PtSbSe in P213 by GGA-PBEsol → coherence length ξ of the defect-free superconductor 716 nm, λep⟨(ħω)²⟩ 99 meV², clean-limit London penetration depth 69 nm, logarithmically averaged phonon energy ħω_log 11.7 meV
La3Th in #221 by r2SCAN+rVV10 → mass density 7.94 g/cm^3, signed distance to the hull of all other phases (positive above) 56 meV per atom, cohesive energy 4.71 eV atom⁻¹, total DOS at the Fermi energy 1.81 per eV per atom
Yb2BeSi2O7 in P-421m by r2SCAN, at 300 K with vibrations → equilibrium volume at 300 K (r2SCAN + phonons) 11.69 A^3/atom
CsPbF3 (caesium lead fluoride) in #160 by r2SCAN+rVV10 → heat of formation -2.7 eV atom⁻¹
ZnSnSe2 in R3m by r²SCAN → electronic part of the relative permittivity (εel) 9.01
Zn4Se2I3Br in #25 by HSE06+D3 → calculated minimum direct energy gap 2.96 eV, mass density 5.14 g/cm^3, signed distance to the hull of all other phases (positive above) 7 meV per atom
MgCd2MnTe4 in #121 by r2SCAN+rVV10 → mass density 5.06 g/cm^3, signed distance to the hull of all other phases (positive above) 9 meV per atom, cohesive energy 2.89 eV atom⁻¹
Ba8Bi2P3I in #5 by r2SCANh → calculated electronic band gap 1.8 eV
Na4Si3B3O12Cl in P-43n by r²SCAN → electronic part of the relative permittivity (εel) 2.36
Ti4SnC3 in #166 by phonons alone in PBEsol, at 300 K → electron mean free path λ (300 K) 8.6 nm
Tc4MnFeGe2 in #123 by r²SCAN → mass density 9.99 g/cm^3, cohesive energy 5.25 eV atom⁻¹, total DOS at the Fermi energy 0.435 per eV per atom
CeNH in P4/nmm by r2SCAN+rVV10 → mass density 6.06 g/cm^3, cohesive energy 5.01 eV atom⁻¹